First-principles data

compound & case & functional & result \\
\hline
the transition state of the gas-phase ligand exchange RhCl3 + BH3 → RhHCl2 + BH2Cl & singlet path, step 1 of 2 & ωB97X-D3(BJ) & rhodium–chlorine distance for the bond that the reaction cleaves 2.28 Å; rhodium-chlorine bond order from Mayer analysis for the bond that the reaction breaks 0.67; boron–hydrogen distance for the bond that the reaction cleaves 1.36 Å; boron-hydrogen bond order from Mayer analysis for the bond that the reaction breaks 0.58; r(Rh–H) for the bond made in the reaction 1.72 Å; bond order (Mayer) of the Rh–H bond formed on going from reactants to products 0.37 \\
reactant complex (RC) for the ligand-exchange reaction RhCl(CO)$_{2}$ + SiH$_{3}$N(CH$_{3}$)$_{2}$ → Rh(N(CH$_{3}$)$_{2}$)(CO)$_{2}$ + SiH$_{3}$Cl in the gas phase & in the singlet electronic state & ωB97X-D3(BJ) & rhodium–chlorine distance for the bond that the reaction cleaves 2.33 Å; rhodium-chlorine bond order from Mayer analysis for the bond that the reaction breaks 0.66; silicon–nitrogen distance for the bond that the reaction cleaves 1.81 Å; silicon-nitrogen bond order from Mayer analysis for the bond that the reaction breaks 0.83; r(Rh–N) for the bond made in the reaction 2.17 Å; bond order (Mayer) of the Rh–N bond formed on going from reactants to products 0.30 \\
first-order saddle point on the gas-phase protolysis pathway from RhCl₃ + HCOOH to Rh(HCOO)Cl₂ + HCl & triplet pathway & ωB97X-D3(BJ) & length of the Rh-Cl bond being cleaved 2.53 Å; MBO(Rh–Cl) for the breaking bond 0.47; length of the H-O bond being cleaved 1.65 Å; MBO(H–O) for the breaking bond 0.09; Rh-O distance (forming bond) 2.02 Å; Mayer's bond order for the nascent rhodium-oxygen bond 0.71 \\
product complex of the vapor-phase ligand redistribution RhCl₃ + Al(CH₃)₃ → Rh(CH₃)Cl₂ + Al(CH₃)₂Cl & singlet state & ωB97X-D3(BJ) & rhodium–chlorine distance for the bond that the reaction cleaves 4.09 Å; rhodium-chlorine bond order from Mayer analysis for the bond that the reaction breaks 0.00; aluminum–carbon distance for the bond that the reaction cleaves 3.39 Å; aluminum-carbon bond order from Mayer analysis for the bond that the reaction breaks 0.00; r(Rh–C) for the bond made in the reaction 1.99 Å; bond order (Mayer) of the Rh–C bond formed on going from reactants to products 1.11 \\
prereaction complex for the ligand exchange RhCl(CO)$_{2}$(g) + Zn(C$_{2}$H$_{5}$)$_{2}$(g) → Rh(C$_{2}$H$_{5}$)(CO)$_{2}$(g) + Zn(C$_{2}$H$_{5}$)Cl(g) & in the singlet electronic state & ωB97X-D3(BJ) & rhodium–chlorine distance for the bond that the reaction cleaves 2.32 Å; rhodium-chlorine bond order from Mayer analysis for the bond that the reaction breaks 0.66; zinc–carbon distance for the bond that the reaction cleaves 1.98 Å; zinc-carbon bond order from Mayer analysis for the bond that the reaction breaks 0.90; r(Rh–C) for the bond made in the reaction 3.58 Å; bond order (Mayer) of the Rh–C bond formed on going from reactants to products 0.00 \\
intermediate species in the vapor-phase ligand exchange of RhCl(CO)$_{2}$ with AlI$_{3}$ producing RhI(CO)$_{2}$ and AlClI$_{2}$ & S = 0, new bonds formed and old bonds not yet broken & ωB97X-D3(BJ) & rhodium–chlorine distance for the bond that the reaction cleaves 2.43 Å; rhodium-chlorine bond order from Mayer analysis for the bond that the reaction breaks 0.46; aluminum–iodine distance for the bond that the reaction cleaves 2.58 Å; aluminum-iodine bond order from Mayer analysis for the bond that the reaction breaks 0.73; r(Rh–I) for the bond made in the reaction 2.66 Å; bond order (Mayer) of the Rh–I bond formed on going from reactants to products 0.60 \\
RhCl(CO)$_{2}$ + CH$_{3}$OH → Rh(CH$_{3}$O)(CO)$_{2}$ + HCl (gas-phase protonolysis) & - & ωB97X-D3(BJ) & internuclear separation of the reacting Rh–Cl bond in the first reactant 2.24 Å; Mayer bond order of the first reactant's reacting rhodium–chlorine bond 0.84; Rh partial charge in the first reactant (Hirshfeld scheme) 0.27 e; second reactant's reacting H–O bond length 0.96 Å; H–O Mayer bond order in the second reactant (reacting bond) 0.98 \\